Computed values

| compound | symmetry | system | functional | remark | result |
|---|---|---|---|---|---|
| α-cristobalite SiO2(101) surface with 4.9 single silanol groups per nm² | - | band of the bend of OH bonded to Hf (mixed with the torsion of OH bonded to Si; one mode per cell) at the reacting site after the step Hf-O-H* + ZrCl4 → Hf-O-ZrCl3* + HCl (earlier: HfCl4 binds at O-H and loses Cl as HCl, then H2O replaces the grafted group's Cl with OH, releasing HCl (three times)), simulation cell of 1.6 nm² | DFT-PBEsol | such values missed their lab check in r2SCAN+rVV10; the product may have lower forms | harmonic vibrational wavenumber ν̃ 490 cm-1 |
| the reaction CH3C(O)CHC(CH2)O* + O* → CH2C(O)CHC(CH2)O* + OH* on Rh(100) | - | - | optB88-vdW//rev-vdW-DF2 | not checked against measurements | reaction energy at infinite separation of the adsorbed species -0.46 eV |
| AlSb | F-43m, cubic | N at the Sb position (N_{Sb}), 1 × 10²⁰ cm⁻³ defects in the -1 charge state, 1 unpaired electron each, excluding scattering by free carriers | PBEsol (partly with r²SCAN force constants) + T-matrix and Boltzmann transport | the same calculation in r2SCAN missed its lab check on dopants that give free carriers; the defect's scattering is probably a little low; leaves out scattering by the defect's spin or reorientation | mode-averaged phonon-defect scattering rate at 0.5 THz with only the interatomic force constants (IFCs) perturbed 0.18 ns⁻¹; mode-averaged phonon-defect scattering rate at 1 THz with only the interatomic force constants (IFCs) perturbed 4.1 ns⁻¹; mode-averaged phonon-defect scattering rate at 1.5 THz with only the interatomic force constants (IFCs) perturbed 23 ns⁻¹; mode-averaged phonon-defect scattering rate at 2 THz with only the interatomic force constants (IFCs) perturbed 90 ns⁻¹; mode-averaged phonon-defect scattering rate at 3 THz with only the interatomic force constants (IFCs) perturbed 73 ns⁻¹ |
| m-ZrO2 | - | defect pair of C at the O position and Ca at the Zr position (C_{O}–Ca_{Zr}), charge -1, spin 1/2, on the O site with 3 Zr at a mean 2.09 Å, about C1 symmetry, nucleus: O with 3 Zr at 2.04 to 2.16 Å, 2.74 Å from the atom with the most spin | DFT-HSE06 | - | ¹⁷O HFC principal value A_ii (lowest in magnitude) -4.20 MHz; oxygen-17 hyperfine interaction tensor eigenvalue with the middle absolute value -4.61 MHz; ¹⁷O HFC principal value A_ii (greatest in magnitude) -15.8 MHz; core-polarisation term of the isotropic ¹⁷O HFCC 2.88 MHz |
| a-InGaO (In:Ga = 2:1) | - | O atom (neighbours Ga at 1.99 Å (which has 5 O), In at 2.09 Å (4 O), In at 2.15 Å (5 O), In at 2.65 Å (6 O)), quenched sample #4, defects: none, rearranged to lower energy, broadening: 1 eV, energy calibration: measured ZnO peak | r²SCAN with a full core hole | such values missed their lab check; a learned potential made the glass | O K-edge absorption threshold (taken at a cross-section of 0.25 Mb) 530.79 eV; O K-edge XAS centroid (528–548 eV) 538.31 eV; O K-edge NEXAFS peak position (1st of 2) 532.7 eV; absorption peak position E_peak at the O K edge (peak 2 of 2) 539.8 eV |
| β-Si3N4 | P63/m, hexagonal | defect pair of Al at the Si position and Hf at the Si position (Al_{Si}–Hf_{Si}), q = 0, S = 1/2, approximate Cs symmetry | DD-PBE0 on HSE06 geometries | - | total aluminum spin population 0.00 electrons; total hafnium spin population -0.01 electrons; total nitrogen spin population 1.00 electrons; total silicon spin population 0.01 electrons |
| TaN | P-62m, hexagonal | Br at a vacancy trap on the N sublattice, Br coordination: 5 Ta + 6 N | DFT-r2SCAN | rough, from a coarse k-mesh | Ω_rel 15.9 Å3 |
| bare (100) face of MgO | - | C atom (bonded to 3 H and Si; one of 2 alike) of intact adsorbed SiMe2(NMe2)2, adsorption density 0.71 nm⁻² | HSE06 ΔSCF on r²SCAN+rVV10 geometries | not checked against measurements | C 1s XPS chemical shift vs. C bonded to 3 H and one Si in gas-phase BDMADMS -0.09 eV |
| hydroxyl-terminated monoclinic HfO2(-111) with 2.3 terminal and 2.3 bridged OH per nm² | - | band of the Hf-O stretch of OH bonded to Hf (mixed with the torsion of OH bonded to Hf; one mode per cell) at the reacting site before the step OH* + MeSO3H → O3SMe* + H2O, simulation cell of 1.3 nm² | DFT-PBEsol | - | mean length of the bonds involved in the stretch 2.049 angstrom |
| HfZrO4 | Pc, monoclinic | defect pair of C at the O position and an interstitial H atom (C_{O}–H_{i}), O site, 1 Hf + 2 Zr neighbours at a mean 2.11 Å, net moment 0 μB at charge +1 and 1 μB at charge 0 | HISS | a lower electronic state was found; one charge is never the lowest (negative U); from an extrapolated curve; such values missed their lab check | relaxation energy in charge state 0, from the equilibrium geometry of charge state +1 3.63 eV |
| theta-Al2O3 | C2/m, monoclinic | defect pair of Hf at the Al position and Hf at the Al position (Hf_{Al}–Hf_{Al}), charge +1, spin 1/2, on the Al site with 6 O at a mean 1.93 Å and the Al site with 6 O at a mean 1.93 Å, about Cs symmetry, nucleus: Al with 4 O at 1.74 to 1.78 Å, 3.25 Å from the atom with the most spin, mean of 2 alike | PBEsol on HSE06 geometries | the isotropic part lacks core polarization | isotropic component of the aluminum-27 hyperfine interaction 11.7 MHz; axial part b of the aluminum-27 hyperfine interaction (A∥ = A_iso + 2b) 0.55 MHz |
| substitutional zirconium impurity on a host site 2.3 Å below the stepped (321) face of molybdenum | - | - | BEEF-vdW on rescaled rev-vdW-DF2 geometries | the same calculation in rev-vdW-DF2 missed its lab check on pure metals; run without spin, though it may be magnetic | substitutional energy of Zr at the Mo site (μ_Zr and μ_Mo from the pure solids) -0.17 eV; segregation energy relative to the equivalent site 4.0 Å below the surface (negative if this site is favored) 0.03 eV |
| cubic Y2O3 | Ia-3, cubic | defect pair of Si at the Y position and Si at the Y position (Si_{Y}–Si_{Y}), charge +1, spin 1/2, on the Y site with 6 O at a mean 2.28 Å and the Y site with 6 O at a mean 2.28 Å, about C1 symmetry, nucleus: O with 4 Y at 2.20 to 2.33 Å, 3.99 Å from the atom with the most spin | r²SCAN on HSE06 geometries | this charge is never the stable one; in a test radical the isotropic part was over 25% off the all-electron value | isotropic part of the ¹⁷O hyperfine tensor -15.3 MHz; ¹⁷O anisotropic HFCC A_aniso (A∥ = A_iso + 2A_aniso) -2.86 MHz |
| acetylacetonate (acac) adlayer on Ir(100) | - | 1.86 nm² cell, acac: acetylacetonate | rev-vdW-DF2 | not checked against measurements | average formation energy per adsorbate at a coverage of 4.3 nm⁻², relative to gas-phase CH4, H2O and H2 4.76 eV |
| a-GaZnO (Ga:Zn = 1:2) | - | H atom (neighbours Ga at 1.64 Å (which has 3 O), Zn at 1.94 Å (3 O); nearest O at 2.82 and 2.85 Å) at an O vacancy holding one H (charge +1; as H on metal; the missing O was bonded to 1 Ga and 3 Zn; nearest metals Ga at 1.8 Å, Zn at 2.0 Å, Zn at 2.3 Å, Zn at 3.1 Å and Ga at 3.4 Å) | LAK on r²SCAN geometries | such values missed their lab check, which had only other elements; a learned potential made the glass; includes a lasting rearrangement of the glass | ²H quadrupole coupling C_Q (eQV_zz/h) 0.067 MHz; η_Q 0.23 |
| zinc-blende AlAs | F-43m, cubic | defect pair of C at the As position and O at the As position (C_{As}–O_{As}), charge state 0 | DFT-r2SCAN | - | Bader effective charge of an individual Al atom at a distance of 1.9 Å from the defect center 2.00 e; Al Bader charge averaged over 2 atoms located 2.8 Å from the center of the defect 2.08 e; Al Bader charge averaged over 2 atoms located 2.9 Å from the center of the defect 2.06 e; As Bader charge averaged over 2 atoms located 3.1 Å from the center of the defect -1.95 e; As Bader charge averaged over 2 atoms located 3.5 Å from the center of the defect -2.00 e; Bader effective charge of an individual Al atom at a distance of 3.8 Å from the defect center 2.09 e |